Computed values

| crystal | space group | case | theory | remark | result |
|---|---|---|---|---|---|
| La3N4Sm | Pm-3m, cubic | - | HSE | doubtful: the cell and its end members may not have kept one structure | excess enthalpy over a mechanical mixture of Fm-3m SmN and Fm-3m LaN 104.5 meV/atom |
| CaIr4Si2 | P42/mnm, tetragonal | (001) face, slab thickness = 3.8 Å | HSE | - | WF 4.44 eV |
| TiRh8 | I4/mmm | (110) surface, 22.8 Å film | HSE | - | electronic density of states near the Fermi level (within about 0.2 eV) 0.769 states/eV per atom |
| AuO2Pd | P63/mmc, hexagonal | In substituting for Au, site fraction 1/8 | HSE | doubtful: the cells may differ in a second way, such as a distortion that only some of them made, so their differences needn't come from the stated change | energy of substitution -1.78 eV |
| Bi2CaRh | P4/nmm, tetragonal | (100) face, slab thickness = 6.8 Å | HSE | - | electronic density of states near the Fermi level (within about 0.2 eV) 0.327 states/eV per atom |
| ordered Ta0.25Nb0.75Se2 | R3m, rhombohedral | - | TM | doubtful: the cells may differ in a second way, such as a distortion that only some of them made, so their differences needn't come from the stated change | electronic density of states near the Fermi level (within about 0.4 eV) 0.677 states/eV per atom |
| BaCaSi | Pnma, orthorhombic | (010) face, slab thickness = 10.0 Å | rMS-RPBEl | doubtful: it includes the strain energy of another functional's geometry | γ_surf 0.59 J m-2 |
| MgPbSnSe3 | P3m1 | (11-20) surface, 6.2 Å film | HSE | - | CBM depth below vacuum 3.92 eV |